| Compound | Case | Method | Remark | Result |
|---|---|---|---|---|
| interstitial C near the interface of SiO2 on Si(001) (model 2) | 1.3 Å into the Si from interface 1, bonded to 3 Si at charge +1, bonded to 3 Si at charge -2 | DFT (r2SCAN) | one site in one model; one charge is only metastable; includes a wider rearrangement of the stack; the defect moves or rebonds away from this site; the same calculation in HSE06 missed its lab check | energy of the +1/0 charge transition level above the valence-band maximum of silicon -0.22 eV |
| Si-site vacancy close to the interface of a HfO₂/SiO₂ bilayer on Si(110) | 4.4 Å into the Si from interface 4, the lower (110) face of Si against SiO2, at a site bonded to 4 Si | hybrid DFT (HSE06) | one site in one model; a nearby site is lower; a lower state of another sort isn't counted; a broken-symmetry spin state; this method missed its lab check | energy of the +1/0 charge transition level above the valence-band maximum of silicon 0.09 eV; distance of the (+1/0) trap level below EC of Si 1.03 eV; trap energy ET − EV for the +1/0 transition, with respect to the a-HfO₂ valence band 2.66 eV; EC − Et (+1/0, a-HfO₂) 2.89 eV; trap energy ET − EV for the +1/0 transition, with respect to the a-SiO₂ valence band 3.67 eV; EC − Et (+1/0, a-SiO₂) 3.80 eV |
| interstitial H near the interface of HfO2 on Si(001) | 0.5 Å into the Si from interface 2, the lower (001) face of Si against HfO2, bonded to 1 O at charge +1, bonded to 2 Hf at charge -1 | hybrid DFT (HSE06) | one site in one model; its depth differs with its charge; this method missed its lab check | energy of the +1/-1 charge transition level above the valence-band maximum of silicon 0.89 eV; distance of the (+1/-1) trap level below EC of Si 0.24 eV; trap energy ET − EV for the +1/-1 transition, with respect to the a-HfO₂ valence band 3.75 eV; EC − Et (+1/-1, a-HfO₂) 1.80 eV |
| interstitial carbon near the Si₄O₅N₂/Si(001) heterointerface | 0.7 Å into the Si from interface 2, bonded to 1 H + 3 Si at charge +2, bonded to 3 Si at charge -2 | hybrid DFT (HSE06) | one site in one model; the defect moves or rebonds away from this site; this method missed its lab check | energy of the +2/+1 charge transition level above the valence-band maximum of silicon 0.16 eV; distance of the (+2/+1) trap level below EC of Si 0.97 eV; trap energy ET − EV for the +2/+1 transition, with respect to the a-Si₄O₅N₂ valence band 2.37 eV; EC − Et (+2/+1, a-Si₄O₅N₂) 3.64 eV; energy of the +1/0 charge transition level above the valence-band maximum of silicon 0.30 eV; distance of the (+1/0) trap level below EC of Si 0.83 eV |
| vacant O site near the interface of the Hf₀.₅Zr₀.₅O₂/SiO₂ stack on the (001) face of Si | 0.1 Å into the amorphous SiO2 from interface 2, the first interface of SiO2 with Hf0.5Zr0.5O2, at a site bonded to 1 Hf + 1 Si + 1 Zr | DFT (r2SCAN) | one site in one model; the same calculation in HSE06 missed its lab check | energy of the +1/0 charge transition level above the valence-band maximum of silicon 0.74 eV |